Task: estimate the r2SCAN+SOC result for Sc4AgCu2Zn [R-3m].
Answer: electronic DOS in a window of about ±0.4 eV centered on the Fermi energy 0.751 states/eV per atom

Task: estimate the DFT-r2SCAN result for CaSr2BaO4 [P4/mmm, #123].
Answer: compression modulus 91 GPa

Task: estimate the DFT-r2SCAN result for Ru12Mo3V [Imm2, #44].
Answer: electronic DOS in a window of about ±0.4 eV centered on the Fermi energy 1.037 states/eV per atom, polycrystalline shear modulus in the Voigt-Reuss-Hill approximation 160.3 GPa, Young's modulus E in the Hill approximation 411.0 GPa, highest zone-center phonon frequency of the computed cell 242.5 cm-1, ΔE_mix vs. P63/mmc VRu3 and P63/mmc MoRu3 7.588 meV atom⁻¹ and νH 0.282

Q: What does DFT-r2SCAN give for a (010)-cut slab of SnAg2Se3 (about 13 Å thick ({110} on the underlying cubic axes), with Te for the outermost Se)?
A: The vacuum work function is 4.70 eV.

Task: estimate the DFT-HSE06 result for SnMg2SiP4 [I-4, #82].
Answer: cell volume per atom 22.8 Å³/atom

Q: What does WC give for the (001) surface of NiTa [P4/nmm, #129] (17.3 Å film)?
A: The electronic DOS in a window of about ±0.2 eV centered on the Fermi energy is 0.777 states/eV per atom.

Task: estimate the DFT-r2SCAN result for the (010) surface of MnMg13 [C2/m, #12] (8.7 Å film) (remark: not the ground state).
Answer: magnetic moment per atom 0.28 μB/atom

Q: What does DFT-HSE06 give for a neutral calcium vacancy in IrRuCaSi2 [I-4m2, #119] (25-atom cell, from the pure elements) (remark: doubtful: it includes the strain energy of another functional's geometry)?
A: The ΔEf is 3.80 eV.

Q: What does MS-PBEl give for the (11-20) surface of Hf2N2Se [P63/mmc, #194] (3.6 Å film) (remark: doubtful: it includes the strain energy of another functional's geometry)?
A: The γ_surf is 1.14 J/m².

Q: What does HSEsol give for a neutral Co vacancy (next to 4 B, 4 Co and 7 Fe) in Fe5Co3B4 [Cm] (36-atom cell)?
A: The electronic DOS in a window of about ±0.4 eV centered on the Fermi energy is 0.285 states/eV per atom, the spin polarization near EF is -16.74 %, the net spin magnetisation per cell is 52.16 Bohr magnetons and the max. atomic spin moment ms is 3.169 Bohr magnetons.

Q: What does PET-MAD-S 1.6 (machine-learned potential) give for Al5InSb5As [Pm, #6]?
A: The vL (polycrystal) is 4.431 km/s, the aggregate shear-wave velocity VS is 2.441 km/s and the θD from elastic constants is 262.8 K.

Task: estimate the DFT-HSE06 result for vanadium replacing niobium in ferroelectric NbLiO3 (1 in 8).
Answer: lattice parameter a 5.113 Å, cell parameter along the c axis 13.80 Å, average bond length at the dopant site (6 nearest neighbors) 1.929 Å and per-atom volume change ΔV/V0 -1.074 %

Task: estimate the DFT-r2SCAN result for the (010) surface of SrCF [C2/m] (8.1 Å film).
Answer: γ_surf 0.70 J/m²

Q: What does mBEEF give for a neutral bismuth-on-calcium antisite (site 2 of 2) in BiSnCa2O6 [R3, #146] (30-atom cell)?
A: The electronic DOS in a window of about ±0.4 eV centered on the Fermi energy is 0.107 states/eV per atom.

Task: estimate the DFT-PBEsol result for the (010) surface of Cs2SnHg2Te4 [C2/m] (9.4 Å film).
Answer: VBM depth below vacuum 4.00 eV

Task: estimate the rMS-RPBEl result for a neutral nickel vacancy in InNiIrSc [F-43m, #216] (32-atom cell, from the pure elements) (remark: doubtful: it includes the strain energy of another functional's geometry).
Answer: ΔEf 0.23 eV

Task: estimate the optB88-vdW result for InAgSe2 [R-3m, #166].
Answer: electronic DOS in a window of about ±0.4 eV centered on the Fermi energy 0.361 states/eV per atom

Task: estimate the DFT-r2SCAN result for Cs2Cu2Cd2SeS3 [Cm].
Answer: effective mass of electrons 0.36 m_e

Q: What does DFT-PBEsol give for ScTaCo2Bi2 [Pmn21]?
A: The θD from elastic constants is 308.6 K.

Task: estimate the DFT (LDA) result for Heusler GaCo2V.
Answer: calculated band-gap energy 0.00 eV

Task: estimate the DFT (LDA) result for IrV2Te6 [C2/m, #12].
Answer: electronic DOS in a window of about ±0.2 eV centered on the Fermi energy 0.724 states/eV per atom, spin polarization near EF 53.17 % and max. atomic spin moment ms 1.449 Bohr magnetons

Q: What does BEEF-vdW give for a two-dimensional structure of In2ScSe4 [R-3m, #166] (2 layers)?
A: The calculated band-gap energy is 0.00 eV.

Task: estimate the DFT-HSE06 result for the (100) surface of Zn3Ni2Pd2 [R-3m, #166] (10.0 Å film).
Answer: vacuum work function 4.25 eV

Q: What does DFT-r2SCAN give for Ni3Mn [R-3m, #166]?
A: The magnetic moment per atom is 1.40 μB/atom.
In the lab, Ni3Mn (Cu3Au(L1_2) type, ordered, Pm-3m) shows a saturation moment per atom of 1.1 μB (extrapolated to 0 K, highest reported value).